{"formula": "(111)-oriented Cd₂Ta₂O₇ surface", "sg": "Fd3̄m, no. 227", "xc": "r²SCAN", "surface energy [J/m2]": 1.4}
{"formula": "(101̄2)-oriented MoRu₃ surface", "sg": "P6̄m2, no. 187", "xc": "r²SCAN", "surface energy [J/m2]": 3.0}
{"formula": "(110)-oriented ZrRh₂Pt surface", "sg": "P4/mmm, no. 123", "xc": "r²SCAN", "surface energy [J/m2]": 2.5}
{"formula": "(121)-oriented D1a WNi₄ surface", "case": "spin-unpolarized", "xc": "r²SCAN", "surface energy [J/m2]": 2.6}
{"formula": "(211)-oriented Cr3Si-type Nb₃Al surface", "xc": "r²SCAN", "surface energy [J/m2]": 2.1}
{"formula": "LiSrCuSnSe4", "sg": "I-4", "case": "(100) surface", "xc": "r2SCAN+rVV10", "remark": "perhaps lowered by a distortion", "surface energy [J/m2]": 0.4}
{"formula": "(111)-oriented Mn₂HgSn surface", "sg": "C2/m, no. 12", "xc": "r2SCAN+rVV10", "surface energy [J/m2]": 1.0}
{"formula": "(112̄3)-oriented NaF₃ surface", "sg": "R3̄m, no. 166", "xc": "r²SCAN", "remark": "perhaps lowered by a distortion", "surface energy [J/m2]": 0.2}
{"formula": "(102)-oriented MnFe₃Al surface", "sg": "P2₁/c, no. 14", "xc": "r²SCAN", "surface energy [J/m2]": 2.1}
{"formula": "(011̄8)-oriented ScSnO₂ surface", "sg": "R3̄m, no. 166", "xc": "r²SCAN", "surface energy [J/m2]": 0.7}
{"formula": "MnWN2", "sg": "P63/mmc", "case": "(10-14) surface", "xc": "r²SCAN", "remark": "perhaps lowered by a distortion", "surface energy [J/m2]": 2.3}
{"formula": "Sr4Ru2TeO12", "sg": "C2/m", "case": "(001) surface", "xc": "r²SCAN", "surface energy [J/m2]": 0.7}
{"formula": "V3Sn", "sg": "Pm-3n", "case": "(100) surface", "xc": "r²SCAN", "surface energy [J/m2]": 1.9}
{"formula": "(110)-oriented TeO₂F₂ surface", "sg": "I4₁md, no. 109", "xc": "r²SCAN", "surface energy [J/m2]": 0.9}
{"formula": "(211)-oriented Ba₄MgAgSi₂ surface", "sg": "I4/mcm, no. 140", "xc": "r²SCAN", "surface energy [J/m2]": 0.3}
{"formula": "K2MgPb", "sg": "Cmcm", "case": "(100) surface", "xc": "r²SCAN", "surface energy [J/m2]": 0.2}
{"formula": "(213̄1)-oriented Cu₂MoO₄ surface", "sg": "R3̄, no. 148", "xc": "r2SCAN+U+rVV10", "surface energy [J/m2]": 0.5}
{"formula": "(101̄)-oriented NaAuNb₄Br₄F₂₄ surface", "sg": "P1̄, no. 2", "xc": "r2SCAN+rVV10", "remark": "perhaps lowered by a distortion", "surface energy [J/m2]": 0.3}
{"formula": "(100)-oriented LiAl₂H₇ surface", "sg": "C2/c, no. 15", "xc": "r²SCAN", "remark": "may be polar", "surface energy [J/m2]": 1.8}
{"formula": "(001)-oriented Zr₄PtSi₄ surface", "sg": "Amm2, no. 38", "xc": "r²SCAN", "surface energy [J/m2]": 2.1}
{"formula": "(101̄)-oriented ScNb₂O₆ surface", "sg": "P2₁/c, no. 14", "xc": "r²SCAN", "surface energy [J/m2]": 1.0}
{"formula": "(001)-oriented Mn₂TiTcO₆ surface", "sg": "Pc, no. 7", "xc": "r2SCAN+U", "remark": "may be polar", "surface energy [J/m2]": 1.4}
{"formula": "(331)-oriented Ba₂AuBi surface", "sg": "Fm3̄m, no. 225", "xc": "r2SCAN+rVV10", "surface energy [J/m2]": 0.6}
{"formula": "(0001)-oriented α-Mg₃Sb₂ surface", "xc": "r²SCAN", "surface energy [J/m2]": 0.4}